Calculated properties

Formula, Symmetry, Case, Functional, Remark, Result
carbon atom adsorbed on the Co/Si termination of CoSi₂(110), -, "carbon in the energetically favored site, area density 1.2 nm⁻²", rev-vdW-DF2, this method missed its lab check on pure metals, adsorption energy E_ads of C referenced to CH₄(g) − 2 H₂(g) (negative when exothermic) 2.37 eV
a-In–Ga–Zn–O with cation ratio In:Ga:Zn = 2:2:1, -, "O atom (bonded to 2 In and 2 Zn; to 3 In and 1 Zn without the defect; 2.51 Å from the defect) at interstitial H (charge -1; as H on metal; nearest metals Zn at 1.9 Å, In at 1.9 Å, In at 2.1 Å, In at 3.2 Å and In at 3.3 Å)", HSE06 on r²SCAN geometries, such values missed their lab check; a learned potential made the glass; usually not the lowest form at this charge, ¹⁷O QCC (C_Q) 3.69 MHz
the aqueous cleavage of the In-O bond of In(OH)2(H2O)-OIn(OH)2(H2O) (a cluster model of In2O3) by HO2⁻ (keeping its O-O bond), -, "3 further explicit waters, etchant at 1 mol/L, a path on which the metal first binds the new group", LC-ωPBE-D3(BJ)/SMD//B3LYP-D4, "this method missed its lab check; includes the metal's uptake of water; the metal may hold too few waters; forms with a further bridge, which can be much lower, were left out", "Gibbs free energy of the reactant complex relative to the separated reactants at 25 °C -60.9 kJ/mol; G(first intermediate) − G(separated reactants) at 25 °C (intermediate with the bond intact and a new non-water group on the metal) -55.7 kJ/mol; G(TS2, 2 H transfers) − G(separated reactants) at 25 °C -52.5 kJ/mol; Gibbs free energy change at 25 °C from the separated reactants to the second intermediate, with the bond intact and a new non-water ligand on the metal center -61.0 kJ/mol; free energy of the third transition state (In-O bond breaking) with respect to the isolated reactants at 25 °C -24.1 kJ/mol; ΔG_PC relative to isolated reactants (T = 25 °C) -35.8 kJ/mol"
the reaction TiCl4* + SiI3* → TiCl3* + SiClI3* on Si-terminated C49-TiSi2(021) (axes a < c < b), -, -, harmonic transition-state theory on optB88-vdW//rev-vdW-DF2, "the same calculation in rev-vdW-DF2 missed its lab check on barriers; the surface itself rearranges; close to its periodic image, so may depend on the cell's size; DFT didn't follow the whole path", "log10 k_b (s⁻¹ per site, unit coverages) at 300 °C 12.0"
MgSiO₃ (amorphous), -, "reaction Si-O + NH3 → Si-NH2 + H-O of one molecule with one Si-O bond, attack at the Si of one SiO4 unit, 1.63 Å bond taken as typical, leaving O shared by 2 Si with a bridging angle of 125°", transition-state theory on r²SCAN+rVV10, "not checked against measurements; a learned potential made the glass; other bonds change too; may be several orders of magnitude too high; the search is unsure in glasses with a metal; includes the molecule's move from another atom, where it may react more easily; rough, as the saddle's unstable mode wasn't resolved; no tunnelling or back reaction", "log₁₀ k (k in s⁻¹, from the reactant complex, 25 °C) -51.3"
InGaZnO₄ quenched into the amorphous state at 3 K ps⁻¹, -, "O atom (bonded to 1 In, 1 Ga and 2 Zn; 3.31 Å from the defect) at an O vacancy (charge 0; the missing O was bonded to 1 In, 1 Ga and 1 Zn; nearest metals Ga at 1.5 Å, Zn at 1.8 Å, In at 1.8 Å, In at 3.4 Å and Zn at 3.4 Å)", r²SCAN, not checked against measurements; a learned potential made the glass; with the core hole its sign may differ, initial-state O 1s core-level shift (CLS) from the mean O binding energy in the defect-free film 0.61 eV; initial-state O 1s core-level binding energy shift relative to the same atom in the defect-free structure 0.10 eV
a-In–Ga–Zn–O with cation ratio In:Ga:Zn = 1:3:2, -, "Zn atom (bonded to 5 O; 2.28 Å from the defect) at an O vacancy holding one H (charge -1; as H on metal; the missing O was bonded to 2 In, 1 Ga and 1 Zn; nearest metals In at 2.0 Å, In at 2.2 Å, Ga at 2.2 Å, Zn at 2.3 Å and Ga at 3.5 Å)", r²SCAN, "not checked against measurements; a learned potential made the glass; metals trap two of the electrons, and in HSE06 such forms are almost never as stable as charge +1; without the cell's charged background, about 0.2 eV higher per unit of positive charge; with the core hole its sign may differ", initial-state Zn 1s core-level shift (CLS) from the mean Zn binding energy in the defect-free film -0.11 eV; initial-state Zn 1s core-level binding energy shift relative to the same atom in the defect-free structure -0.05 eV
isolated In atom on a suspended pristine GaS monolayer, -, -, HSE06+rVV10 on r²SCAN+rVV10 geometries, the same calculation in r2SCAN+rVV10 missed its lab check, "adsorption energy at the most stable site, relative to the isolated atom (positive = bound) 0.83 eV; E_TS (through-sheet penetration, free atom = 0) 1.98 eV"
Ti_Al substitution at the Σ5 (310)[001] STGB in Cu3Au-type Al₃Sc, -, boundary loaded with 1.89 solute atoms per nm², LDA + Landauer transport, the same calculation in r2SCAN missed its lab check on pure metals' clean boundaries; what a magnetic solute adds depends strongly on the functional; the functionals differ on the solute's moment; may not be converged; its magnetic state is unsure, spin-up RA product 3.72 fΩ m²; specific resistance of the spin-down channel 3.72 fΩ m²
a-In–Ga–Zn–O with cation ratio In:Ga:Zn = 1:2:1, -, "O atom (bonded to 1 In and 2 Ga; 3.03 Å from the defect) at an O vacancy holding one H (charge +1; as H on metal; the missing O was bonded to 3 In and 1 Ga; nearest metals In at 1.9 Å, In at 2.5 Å, In at 2.6 Å, Ga at 2.7 Å and Zn at 3.0 Å)", HSE06 on r²SCAN geometries, such values missed their lab check; a learned potential made the glass; includes a lasting rearrangement of the glass, ¹⁷O QCC (C_Q) 5.81 MHz
SiC adsorbed on the Mo(110) surface, -, -, r²SCAN+rVV10//rev-vdW-DF2, the same calculation in rev-vdW-DF2 missed its lab check, "E_form (ref. CH₄(g), SiH₄(g), H₂(g)) 0.15 eV"
hcp Ru(0001)/7 Cl atoms per nm²/hcp Ru(0001) junction, -, "written bottom/top, parallel close-packed rows", r²SCAN, an idealized interface, average net charge of the interlayer's chlorine atoms from Bader partitioning -0.53 e; shortest chlorine-ruthenium distance 2.45 Å
"(La_Hf, V_O) defect pair at the 180° domain wall parallel to (100) in the polar orthorhombic Pca2₁ phase of Hf₀.₅Zr₀.₅O₂", -, "cation-ordered with planes alternating along c, tetragonal motif reversed, polar layers in registry, wall area per complex 51 Å², charge state +1, constituents at (0, 0, 0) and (-0.25, -0.25, -0.25) in the nonpolar reference structure, 3-fold site on the O sublattice", r²SCAN+rVV10, the defect changes its form as the wall passes, distance from La to its nearest bonded neighbor in the preferred domain 2.31 Å; Bader charge of La in its preferred domain 2.14 e
amorphous In-Ga-Zn oxide (In:Ga:Zn = 2:1:2), -, "In atom (bonded to 6 O; 3.54 Å from the defect) at an O vacancy holding two H (charge 0; as two H on metals; the missing O was bonded to 2 In, 1 Ga and 1 Zn; nearest metals Zn at 1.9 Å, In at 2.2 Å, Ga at 2.3 Å, In at 2.6 Å and Zn at 3.1 Å)", LAK on r²SCAN geometries, "such values missed their lab check, which had only other elements; a learned potential made the glass; includes a lasting rearrangement of the glass", indium-115 quadrupolar coupling C_Q 111 MHz
gaseous WF2(NH2), -, name: amidodifluorotungsten, ωB97M-V//ωB97X-D3(BJ), a ground state's spin is unsure, W 5d character of the orbital vacated on vertical ionization 63 %; W 6s character of the orbital vacated on vertical ionization 35 %; √⟨r²⟩ of the orbital emptied upon vertical ionization 1.5 Å
oxygen vacancy in amorphous indium–gallium–zinc oxide (In:Ga:Zn atomic ratio 1:4:1), -, -, DD-PBE0, "a learned potential made the glass; may be too deep; leaves out levels buried in the valence band; some of its traps are shallow in r2SCAN, and may ionise in a larger cell", "σ of the occupied KS defect level over sites, charge 0 0.45 eV"
W, No. 229, "freestanding 0.73-nm-thick (111)-oriented thin film, number of atomic layers N = 8", r²SCAN, "magnetic here, unlike the bulk, perhaps spuriously; functionals differ widely on its moments", maximum magnetic moment per atomic site 0.20 μ_B; min. on-site moment μ_min (negative if antiparallel to μ_max) -0.01 μ_B; sum of local magnetic moments per 8-atom cell 0.74 μ_B
Si₀.₅Ge₀.₅(100)-(2×1) with the dangling bond of every dimer atom saturated by one H, -, "Zr atom (bonded to 4 Cl and H) of intact adsorbed ZrCl4, surface coverage 0.82 nm⁻²", r²SCAN on r²SCAN+rVV10 geometries, one random arrangement of the alloy, Bader atomic charge q(Zr) in the electronic ground state 2.31 e
diamond cubic Si, No. 227, "Ag_{Si} center, defect charge +1, concentration 1e20 cm⁻³, carrier-phonon scattering not included", PBEsol (partly with r²SCAN force constants) + T-matrix and Boltzmann transport, "the same calculation in r2SCAN missed its lab check on dopants that give free carriers; may not be converged in the phonon mesh; rough, as its electronic state depends on the k-points; the force constants are rough; sensitive to a small gap between the defect's levels", "κ_L (300 K, defect mass perturbation only) 68.8 W/(m K); phonon thermal conductivity at 300 K with defect-induced force-constant changes but no mass difference 42.9 W/(m K)"
gas-phase SiH₄ activation by Ni(PF₃)₃ through oxidative addition to yield NiH(SiH₃)(PF₃)₃, -, -, transition-state theory with Eckart tunneling on r²SCAN-D4//ωB97X-D3(BJ), "the same calculation in ωB97M-V missed its lab check on rates; part of the path wasn't followed, so the barrier may be higher; needs a change of spin, so may be far slower; may be far slower at low pressure; a path in another spin may be far faster", triplet-channel log₁₀[k_∞(100 °C)/(cm³ molecule⁻¹ s⁻¹)] -35.0; triplet-channel log₁₀[k_∞(200 °C)/(cm³ molecule⁻¹ s⁻¹)] -30.1; triplet-channel log₁₀[k_∞(300 °C)/(cm³ molecule⁻¹ s⁻¹)] -27.0; triplet-channel log₁₀[k_∞(400 °C)/(cm³ molecule⁻¹ s⁻¹)] -24.7
an isolated pair of neutral He and N atoms, -, "lowest electronic state found, classical scattering by the repulsive part of the potential, by centre-of-mass energy", scalar-relativistic Hartree-Fock, not checked against measurements, diffusion cross-section Q⁽¹⁾ at E = 100 eV 0.581 Å²; diffusion cross-section Q⁽¹⁾ at E = 300 eV 0.257 Å²; diffusion cross-section Q⁽¹⁾ at E = 1000 eV 0.0763 Å²; diffusion cross-section Q⁽¹⁾ at E = 3000 eV 0.0185 Å²
clean rhodium (111) surface, -, "reaction MoCl5 → MoCl4* + Cl*, 0.99 nm² of surface per supercell", rev-vdW-DF2//r²SCAN+rVV10, r2SCAN+rVV10 missed its lab check on barriers; its electronic state is in doubt; r2SCAN+rVV10's magnetism here may be an artefact, "E_TS − E_IS, with the adsorbed state as initial state (IS) 0.15 eV; ΔE_TS (vs. separated reactants) -4.17 eV"
isolated neutral H–Ge diatomic system, -, "interaction energy as a fraction of the bare internuclear repulsion, lowest state identified", scalar-relativistic r²SCAN, not checked against measurements, screening function at r = 0.6 Å 0.0559; screening function at r = 0.7 Å 0.0390; screening function at r = 0.8 Å 0.0256; screening function at r = 0.9 Å 0.0153; screening function at r = 1 Å 0.00743; screening function at r = 1.1 Å 0.00158
"bare Ru(0001) surface versus a methylated amorphous SiO₂ surface used to model SiOCH, with 2.8 Si-CH₃ and 1.4 OH per nm²", -, "initial uptake of tricarbonyl(trimethylenemethane)ruthenium after the inhibitor 2,2,6,6-tetramethyl-3,5-heptanedione (enol) (100 Pa; a layer with a one-molecule gap in each cell wherever it stays), under 10 Pa of precursor", transition-state theory on optB88-vdW//r²SCAN+rVV10 (no better than guessing on published processes), "r2SCAN+rVV10 missed its lab check on sticking probabilities; first steps on ideal surfaces, not a film's selectivity; one patch of a glass that a learned potential made; the limits are for a further step that takes 1 s or no time; the slab may have a lower form; this approach missed its lab check on selectivity; uptake on Ru(0001) is rough; uptake on SiOCH may be too low", lower limit of the common logarithm of the Ru(0001)-to-SiOCH uptake-rate ratio at 250 °C 7.5; lower limit of the common logarithm of the Ru(0001)-to-SiOCH uptake-rate ratio at 350 °C 7.0; upper limit of log10 of the uptake rate on Ru(0001) over that on SiOCH at 250 °C 9.1; upper limit of log10 of the uptake rate on Ru(0001) over that on SiOCH at 350 °C 10.5